First-principles data

At the DFT-PBEsol level, Y5Zr3Ni16As12 in P-62m, #189 shows an electrical resistivity along the a axis at room temperature of 590 μΩ-cm and a ρ (I ∥ c) at room temperature of 80 μΩ-cm.
According to DFT-r2SCAN, BaNi2Ga in R-3m, #166 has an electrical resistivity along the a axis at room temperature of 17 μΩ-cm and a ρ (I ∥ c) at room temperature of 95 μΩ-cm.